At the r2SCAN-D4//ωB97X-D3(BJ) level, the gas-phase dissociative ionization e⁻ + Ru(CO)3(NCMe) → Ru(CO)2(NCMe) + CO⁺ + 2 e⁻ (NCMe: acetonitrile) (remark: not checked against measurements) shows a reaction threshold energy from thermochemistry at 0 K of 15.75 eV.
According to ωB97M-V//ωB97X-D3(BJ), dissociative electron attachment to gas-phase TiOF yielding TiF⁻ + O (remark: not checked against measurements) has a reaction threshold energy from thermochemistry at 0 K of 5.74 eV.
According to ωB97M-V//ωB97X-D3(BJ), the gas-phase dissociative electron attachment e⁻ + Ru(acac)(CO) → Ru(CO)⁻ + acac (acac: acetylacetonato) (remark: not checked against measurements) has a reaction threshold energy from thermochemistry at 0 K of 2.90 eV.
At the PBE0-D3(BJ)//ωB97X-D3(BJ) level, the gas-phase dissociative ionization e⁻ + FeCpCl(CO) → FeCp(CO)⁺ + Cl + 2 e⁻ (remark: not checked against measurements; a ground state's spin is unsure) shows a reaction threshold energy from thermochemistry at 0 K of 10.32 eV.
At the PBE0-D3(BJ)//ωB97X-D3(BJ) level, electron-attachment-induced dissociation of gaseous PtCl into Cl⁻ and a neutral platinum atom (remark: not checked against measurements; a ground state's spin is unsure) shows a reaction threshold energy from thermochemistry at 0 K of -0.18 eV.
At the B2GP-PLYP-D3(BJ)//ωB97X-D3(BJ) level, the gas-phase dissociative electron attachment e⁻ + MoCl2(NMe2) → MoCl2⁻ + NMe2 (remark: not checked against measurements) shows a reaction threshold energy from thermochemistry at 0 K of 1.19 eV.
According to CCSD(T)//ωB97X-D3(BJ), the gas-phase dissociative electron attachment e⁻ + InMeCl → InMe⁻ + Cl (remark: not checked against measurements) has a reaction threshold energy from thermochemistry at 0 K of 2.52 eV.
At the r2SCAN-D4//ωB97X-D3(BJ) level, the gas-phase dissociative electron attachment e⁻ + YCl2(SMe) → YCl(SMe) + Cl⁻ (remark: not checked against measurements) shows a reaction threshold energy from thermochemistry at 0 K of 1.82 eV.
According to r2SCAN-D4//ωB97X-D3(BJ), the dissociative (e,2e) reaction of gas-phase SiBr2I leading to neutral SiBr2 and the I⁺ ion (remark: not checked against measurements) has a reaction threshold energy from thermochemistry at 0 K of 12.11 eV.
At the B2GP-PLYP-D3(BJ)//ωB97X-D3(BJ) level, the gas-phase dissociative ionization e⁻ + TaCl3(OMe) → TaCl2(OMe)⁺ + Cl + 2 e⁻ (remark: not checked against measurements) shows a reaction threshold energy from thermochemistry at 0 K of 11.10 eV.
According to r2SCAN-D4//ωB97X-D3(BJ), the gas-phase ion-pair formation e⁻ + CF3O → CF3⁺ + O⁻ + e⁻ (parent molecule: trifluoromethoxy radical) (remark: not checked against measurements) has a reaction threshold energy from thermochemistry at 0 K of 11.87 eV.
At the r2SCAN-D4//ωB97X-D3(BJ) level, the dissociative (e,2e) reaction of gas-phase WClBr leading to neutral WCl and the Br⁺ ion (remark: not checked against measurements; a ground state's spin is unsure) shows a reaction threshold energy from thermochemistry at 0 K of 15.76 eV.
According to ωB97M-V//ωB97X-D3(BJ), the gas-phase dissociative electron attachment e⁻ + FeBr2(CO) → FeBr(CO) + Br⁻ (remark: not checked against measurements) has a reaction threshold energy from thermochemistry at 0 K of -0.21 eV.
According to r2SCAN-D4//ωB97X-D3(BJ), the gas-phase dissociative electron attachment e⁻ + SiBr(NMe2) → SiBr⁻ + NMe2 (remark: not checked against measurements) has a reaction threshold energy from thermochemistry at 0 K of 2.28 eV.
At the ωB97M-V//ωB97X-D3(BJ) level, the SiCl2⁻ + H2O channel of dissociative attachment to SiCl2(OH2) in the gas phase (remark: not checked against measurements) shows a reaction threshold energy from thermochemistry at 0 K of -0.60 eV.
At the ωB97M-V//ωB97X-D3(BJ) level, the gas-phase ion-pair dissociation e⁻ + AsH(NH2) → As(NH2)⁺ + H⁻ + e⁻ (remark: not checked against measurements) shows a reaction threshold energy from thermochemistry at 0 K of 9.57 eV.
According to PBE0-D3(BJ)//ωB97X-D3(BJ), the dissociative (e,2e) reaction of gas-phase PbCl3 leading to neutral PbCl2 and the Cl⁺ ion (remark: not checked against measurements) has a reaction threshold energy from thermochemistry at 0 K of 14.15 eV.
According to ωB97M-V//ωB97X-D3(BJ), the process CF3CH2CF3(g) + e⁻ → CF3CHCF3⁺(g, rearranged) + H(g) + 2e⁻ (parent molecule: 1,1,1,3,3,3-hexafluoropropane) has a reaction threshold energy from thermochemistry at 0 K of 13.74 eV.
At the r2SCAN-D4//ωB97X-D3(BJ) level, the gas-phase dissociative electron attachment e⁻ + AlMeEt → AlMe + C2H5⁻ (remark: not checked against measurements) shows a reaction threshold energy from thermochemistry at 0 K of 2.17 eV.
At the ωB97M-V//ωB97X-D3(BJ) level, the dissociative (e,2e) reaction of gas-phase TaOCl3 leading to neutral TaCl3 and the O⁺ ion (remark: not checked against measurements; a ground state's spin is unsure; spin-contaminated) shows a reaction threshold energy from thermochemistry at 0 K of 21.69 eV.
At the r2SCAN-D4//ωB97X-D3(BJ) level, the gas-phase dissociative ionization e⁻ + InMe2(CH2tBu) → InMe2 + CH2tBu⁺ (rearranged) + 2 e⁻ (remark: not checked against measurements) shows a reaction threshold energy from thermochemistry at 0 K of 8.78 eV.
According to CCSD(T)//ωB97X-D3(BJ), the gas-phase dissociative electron attachment e⁻ + TiCl(NMe2) → TiCl + NMe2⁻ (remark: not checked against measurements) has a reaction threshold energy from thermochemistry at 0 K of 3.32 eV.
At the PBE0-D3(BJ)//ωB97X-D3(BJ) level, the gas-phase dissociative electron attachment e⁻ + dmap → (CH3)2NCH2CHCH3 + O⁻ (parent molecule: 1-dimethylamino-2-propoxyl radical) (remark: not checked against measurements) shows a reaction threshold energy from thermochemistry at 0 K of 2.71 eV.
According to B2GP-PLYP-D3(BJ)//ωB97X-D3(BJ), the gas-phase ion-pair formation e⁻ + SnEt2 → SnEt⁺ + C2H5⁻ + e⁻ (remark: not checked against measurements) has a reaction threshold energy from thermochemistry at 0 K of 9.12 eV.